Task: estimate the rev-vdW-DF2 result for the step BF* + H* → HF* + B* on the (100) facet of Rh (remark: not checked against measurements).
Answer: surface reaction energy ΔE, each adsorbate in its own cell 1.42 eV

Q: What does HSE06-D3(BJ)//r2SCAN+rVV10 give for the etch step (*Ge)2GeCl2 → the surface without it + GeCl2(g) (GeCl2 leaving; once the site has reacted with 1 HCl) on chlorine-passivated Si0.5Ge0.5(100)-2×1 surface with a single Cl bonded to every dimer atom (at the Ge that starts bonded to Cl at 2.17, Cl at 2.18, Ge at 2.45 and Ge at 2.46 Å, whose 2.45 Å bond breaks, whose 2.46 Å bond breaks, 1.22 nm² cell) (remark: not checked against measurements; includes the strain of a crowded layer; one random arrangement of the alloy)?
A: The reaction energy to the adsorbed final state, before desorption is 1.46 eV.